formula & space group & theory & remark & result \\
\hline
rubidium thallium sulfide RbTlS$_{5}$ & Cm, no. 8 & MACE-MPA-0 (machine-learned potential) & doubtful: it relaxed to a cell whose proportions differ from the given one's by over 8% & isotropic shear modulus μ (Hill approximation) 3.14 GPa; Young's modulus (Voigt–Reuss–Hill average) 7.96 GPa; Voigt-Reuss-Hill Poisson ratio ν$_{VRH}$ 0.267; isotropic aggregate V$_{P}$ 1.744 km s⁻¹; polycrystalline shear wave velocity 0.984 km s⁻¹; Debye temperature from elastic constants 101.7 K \\
Ag-Zn-In-Ga compound Ag$_{4}$Zn$_{2}$InGa & Cmmm, no. 65 & PET-MAD-S 1.6 (machine-learned potential) & - & isotropic shear modulus μ (Hill approximation) 12.23 GPa; Young's modulus (Voigt–Reuss–Hill average) 34.75 GPa; Γ-point frequency of the computational cell's topmost phonon branch 167.8 cm^-1; energy of mixing ΔE$_{mix}$ (reference states: Ag$_{2}$ZnIn and Ag$_{2}$ZnGa, both in space group I4/mmm) 5.805 meV per atom; Voigt-Reuss-Hill Poisson ratio ν$_{VRH}$ 0.421; isotropic aggregate V$_{P}$ 3.145 km s⁻¹ \\
Li-Hf-Rh-Pb compound LiHfRhPb & F$\bar{4}$3m, no. 216 & PET-OMAD-S+D3(BJ) (machine-learned potential) & - & isotropic shear modulus μ (Hill approximation) 56.31 GPa; Young's modulus (Voigt–Reuss–Hill average) 148.9 GPa; elastic tensor component C$_{11}$ 183.3 GPa; elastic tensor component C$_{12}$ 117.2 GPa; elastic tensor component C$_{44}$ 80.47 GPa; Voigt-Reuss-Hill Poisson ratio ν$_{VRH}$ 0.322 \\
ZnIn$_{2}$S$_{2}$Se$_{2}$ & C2, no. 5 & DFT-PBEsol & - & isotropic shear modulus μ (Hill approximation) 19.17 GPa; Young's modulus (Voigt–Reuss–Hill average) 48.69 GPa; Voigt-Reuss-Hill Poisson ratio ν$_{VRH}$ 0.270; isotropic aggregate V$_{P}$ 3.519 km s⁻¹; polycrystalline shear wave velocity 1.976 km s⁻¹ \\
In$_{2}$Al$_{3}$Sb$_{4}$As & R3m, no. 160 & PET-OMAD-S (machine-learned potential) & - & isotropic shear modulus μ (Hill approximation) 25.07 GPa; Young's modulus (Voigt–Reuss–Hill average) 64.21 GPa; elastic tensor component C$_{11}$ 87.64 GPa; elastic tensor component C$_{12}$ 30.88 GPa; elastic tensor component C$_{13}$ 27.36 GPa; elastic tensor component C$_{33}$ 92.24 GPa \\
Zr$_{6}$C$_{3}$N$_{2}$ & C2/m, no. 12 & PET-OMAD-S (machine-learned potential) & - & isotropic shear modulus μ (Hill approximation) 126.1 GPa; Young's modulus (Voigt–Reuss–Hill average) 306.7 GPa; Voigt-Reuss-Hill Poisson ratio ν$_{VRH}$ 0.217; isotropic aggregate V$_{P}$ 7.147 km s⁻¹; polycrystalline shear wave velocity 4.299 km s⁻¹; Debye temperature from elastic constants 594.0 K \\
copper silicide Cu$_{2}$Si & P$\bar{6}$2m, no. 189 & PET-MAD-S 1.6 (machine-learned potential) & - & isotropic shear modulus μ (Hill approximation) 37.79 GPa; Young's modulus (Voigt–Reuss–Hill average) 103.2 GPa; elastic tensor component C$_{11}$ 222.2 GPa; elastic tensor component C$_{12}$ 105.6 GPa; elastic tensor component C$_{13}$ 86.63 GPa; elastic tensor component C$_{33}$ 170.1 GPa \\
zinc cadmium mercury oxide Zn$_{2}$CdHg$_{3}$O$_{6}$ & P1, no. 1 & MACE-MPA-0+D3(BJ) (machine-learned potential) & - & isotropic shear modulus μ (Hill approximation) 14.81 GPa; Young's modulus (Voigt–Reuss–Hill average) 42.34 GPa; Γ-point frequency of the computational cell's topmost phonon branch 490.9 cm^-1; energy of mixing ΔE$_{mix}$ (reference states: ZnCd$_{2}$O$_{3}$ and ZnHg$_{2}$O$_{3}$, both in space group Cc) 2.131 meV per atom; Voigt-Reuss-Hill Poisson ratio ν$_{VRH}$ 0.430; isotropic aggregate V$_{P}$ 3.802 km s⁻¹ \\